DFT results

HSE06 (partly with r²SCAN force constants) + T-matrix and Boltzmann transport predicts that cadmium replacing aluminum in wurtzite aluminium nitride [P6<sub>3</sub>mc, hexagonal] (direction-averaged, q = -1, n<sub>def</sub> = 1e20 cm⁻³, carrier-phonon scattering not included) (remark: the same calculation in r2SCAN missed its lab check on dopants that give free carriers; the defect's scattering is probably a little low; from a small supercell, whose images affect the defect strongly) has a phonon thermal conductivity at 200 K of 177 W/m-K, a phonon thermal conductivity at 400 K of 106 W/m-K and a phonon thermal conductivity at 600 K of 76.5 W/m-K.